Calculations on K2TiF6 (space group Fm-3m) with r2SCAN meta-GGA yield an enthalpy of formation of -3.50 eV atom⁻¹.

With HSE06 hybrid DFT, we obtain for ZnBeF4 (space group I-4) a calculated lowest direct bandgap of 8.21 eV and a calculated band gap in the presence of spin-orbit coupling of 8.09 eV.

With r2SCAN+U, we obtain for KCrF6 (space group R-3) a m*_DOS (electrons) of 13 m_0, an effective density of states for electrons at T = 300 K of 1.2e+21 cm⁻³, an energy difference from the first conduction band to the next with the same spin of 0.00 eV, an exchange splitting between the conduction band minima of the two spin channels of 0.91 eV, an effective hole mass of 15 m_0 and a mh* (DOS) of 11 m_0.

With r2SCAN meta-GGA, we obtain for Mg6PdAu2 (space group P-3m1) (remark: metallic, and in good metals electrons carry most of the heat) a B/G of 2.67, a speed of sound (longitudinal) of 3.92 km s⁻¹, a speed of sound (transverse waves) of 1.96 km s⁻¹, an average sound velocity of 2.19 km s⁻¹, a θD of 248 K and a minimum lattice thermal conductivity of 0.63 W/m-K.